At the transition-state theory on ωB97M-V//r2SCAN+rVV10 level, the reaction O-H* + Ta(NtBu)(NEt2)3 → O-Ta(NtBu)(NEt2)2* + HNEt2 (first ligand exchange) on hydroxylated m-HfO2(-111) with 2.3 terminal and 2.3 bridging OH groups per nm² (1.31 nm² supercell) (remark: r2SCAN+rVV10 missed its lab check on barriers; the products lie above the transition state) shows a log10 of the rate constant of crossing the barrier in s⁻¹ (from the adsorbed state, 100 °C) of 8.9, a log10 of the rate constant of crossing the barrier in s⁻¹ (from the adsorbed state, 200 °C) of 9.6, a log10 of the rate constant of crossing the barrier in s⁻¹ (from the adsorbed state, 300 °C) of 10.0 and a log10 of the rate constant of crossing the barrier in s⁻¹ (from the adsorbed state, 400 °C) of 10.3.

At the RPBE level, Mo vacancy hopping in Mo (path: a nearest-neighbour hop) (remark: the same calculation in PBEsol missed its lab check) shows a migration volume (positive if pressure raises the barrier) of 0.2 Å³, a slope of the migration barrier with tensile biaxial strain in the (110) plane (minimum over orientations) of -43 meV/%, a slope of the migration barrier with tensile biaxial strain in the (110) plane (maximum over orientations) of 36 meV/% and a slope of the migration barrier with tensile strain under uniaxial stress along [100] of -2 meV/%.

At the DFT-PBEsol level, Cd_Zn in ZnTe (zero net charge) (remark: a lower structure may have been missed; this charge state may not be the stable one) shows an on-site force constant of Cd (in any direction) of 5.7 eV/Å².

According to r2SCAN+rVV10, (diisopropylamino)silane adsorbed on a full inhibitor layer of butanethiol (bound by BuSH → C4H9* + S* + ½ H2; 2.7 per nm²) on W(110) (clean surface) (surface cell area 1.48 nm²) (remark: the inhibitors move aside, over an unknown barrier) has a shortest distance from the molecule's H to the surface's W of 1.77 Å, a shortest distance from the molecule's Si to the surface's W of 2.46 Å, a height of the precursor's Si above the undisturbed layer's top heavy atom of -2.6 Å and a net Bader charge of the adsorbed molecule of -0.65 e.

At the r2SCAN on r2SCAN+rVV10 geometries level, intact adsorbed tBuCOOH on (101) surface of α-cristobalite SiO2 with a single-silanol density of 4.9 nm⁻² (coverage 0.61 × 10¹⁴ cm⁻²) shows a shift of the vacuum level by the adsorbate (relative to the adsorbate-free surface) of -0.34 eV.

According to optB88-vdW//rev-vdW-DF2, Cu* + Al(CH3)3Cl* → Cu(CH3)* + Al(CH3)2Cl* on Al-terminated θ-CuAl2(001) (remark: the same calculation in rev-vdW-DF2 missed its lab check; the surface itself rearranges; the saddle is only one stage's, and another may be higher; DFT didn't follow the whole path) has an activation barrier from the separately adsorbed reactants of 0.37 eV.

At the PBE0-D3(BJ) level, the gas-phase reaction Al(CH3CH(CH2)CH3)2Br → AlBr + CH3CH(CH3)CH2CH2CH(CH3)CH3 (remark: not checked against measurements) shows a reaction enthalpy at 298 K of 97.4 kJ/mol and a reaction entropy at 298 K and 1 bar of 142 J/(mol K).

According to r2SCAN+rVV10, the reaction [C3H4F3S]* + MoO2Cl2 → Cl* + [C3H4F3S]MoO2Cl at a full inhibitor layer of CF3C2H4SH (bound by CF3C2H4SH + OH* → C3H4SF3* + H2O; 2.7 per nm²) on amorphous Al2O3 with 7.2×10¹⁴ OH/cm² (surface cell area 1.11 nm²) (remark: not checked against measurements; one patch of a glass that a learned potential made; the slab has a lower form) has a reaction energy (from the separated reactants to the separated products) of 0.00 eV.

According to rev-vdW-DF2, the Langmuir–Hinshelwood reaction Pt(CH3)2* + H* → Pt(CH3)* + CH4* on the Si termination of PtSi(011) (axis convention b < a < c) (remark: a much lower path may exist) has a Pt-C distance in the transition state (breaking bond) of 2.21 Å, a C-H distance in the transition state (forming bond) of 1.66 Å, a magnitude of the transition state's imaginary frequency (rigid slab) of 735 cm-1, a net Bader charge on the adsorbate in the transition state of -0.31 e and a zero-point correction to the forward barrier of -0.02 eV.

At the r2SCAN+rVV10//rev-vdW-DF2 level, cleavage of iodine from surface-bound SiI3N(CH3)2, with SiI2N(CH3)2 and I both staying adsorbed, on Mo3Si(110) terminated by silicon (remark: the same calculation in rev-vdW-DF2 missed its lab check; an adsorbate has partly split; DFT didn't follow the whole path) shows an activation barrier from the adsorbed reactant of 0.32 eV.

According to r2SCAN-D4/SMD//B3LYP-D4, the oxidation in water of the germanium–hydrogen bond of GeH(GeH3)2-H, a cluster representing germanium, by Br2 (3 further explicit waters, etchant at 1 mol/L) (remark: this method missed its lab check) has a Gibbs energy of the reactant complex relative to the separated reactants (25 °C) of 23.2 kJ/mol and a Gibbs energy of the product complex relative to the separated reactants (25 °C) of -201.7 kJ/mol.

According to a collision-limit estimate on CCSD(T)//PBE0-D3(BJ) with Lindemann falloff, the gas-phase reaction Pt(CH2CHCH2)2 → Pt(CH2CHCH2) + CH2CHCH2 (remark: not checked against measurements; the program warned about an electronic state) has a log10 of an upper bound on the rate constant in s⁻¹ (300 °C, in 100 Pa of N2) of -15.2.

At the DFT (r2SCAN) level, wurtzite GaN doped with 8.33% Gd on the cation sites (zero pressure, one Ga44Gd4N48 SQS) (remark: the same calculation in r2SCAN+rVV10 missed its lab check) shows an optical permittivity perpendicular to c of 5.64 and an optical permittivity along c of 5.78.

At the DD-r2SCAN level, the V_Zn-V_O associate in InGaZnO4 (P2/m, #10) (ordered cations, ground-state configuration in each charge state) (remark: not checked against measurements) shows a relaxation volume (charge +1, Fermi level at the valence band top) of 1.3 Å³ and a relaxation volume (charge +1, Fermi level at the conduction band bottom) of 5.0 Å³.

According to rev-vdW-DF2, the band of the rock of NH2 bonded to Si (one mode per cell) at the reacting site after the step NH3(g) → NH2* + H* (at two bonded surface atoms (bare Si and bare Si)) on Si(110) surface with all other sites capped by H (1.3 nm² surface cell) (remark: the product may have lower forms) has a harmonic wavenumber of 819 cm-1.

At the ωB97X-D3(BJ) level, gaseous nacnac⁻ (singlet, anion of: the neutral radical of the N,N'-dimethyl-2,4-pentanediiminato ligand) shows a shortest C-H bond length of 1.091 Å, a longest C-H bond length of 1.114 Å, a shortest C-N bond length of 1.311 Å, a longest C-N bond length of 1.443 Å, a shortest C-C bond length of 1.428 Å and a longest C-C bond length of 1.531 Å.